At the PBEsol ΔSCF on r2SCAN+rVV10 geometries level, a surface Ru atom (bonded to H and 9 Ru, and to C of the adsorbate; level with the adsorbate-free surface's top heavy atom; one of 2 alike) beside intact adsorbed Hf(MeCp)2Me(OMe) on adsorbate-free Ru (0001) facet (areal coverage of 0.63 per square nanometer) (remark: its lab check passed, but had no case like this; partly dissociated, with a bond stretched by over 18%; at best metastable, as a reacted form is lower) shows a core-level Ru 3d5/2 binding energy (from the Fermi level, calibrated to one measured line) of 279.73 eV and a core-level Ru 3d5/2 binding-energy shift (relative to the substrate's own line) of -0.27 eV.